First-principles data

RbMgAgTe2 (No. 119) by HSE06 → electron effective mass m* 0.19 m_0
Ba2HFCl2 (No. 115) by TPSS → electron effective mass m* 0.59 m_0
Hg3TeS2 (No. 5) by optB88-vdW → electron effective mass m* 0.65 m_0
BaAl2ZrO6 (No. 164) by r2SCAN+rVV10 → electron effective mass m* 1.71 m_0
Sr3PbS4 (Pm-3m) by PBEsol → electron effective mass m* 0.18 m_0
Ca2AgInTe4 (No. 121) by PBEsol → electron effective mass m* 0.18 m_0
magnesium orthogermanate (No. 164) by r2SCAN-L → electron effective mass m* 0.41 m_0
NaLa2TaS6 (No. 146) by r2SCAN+D3(BJ)-ATM (remark: doubtful) → electron effective mass m* 1.82 m_0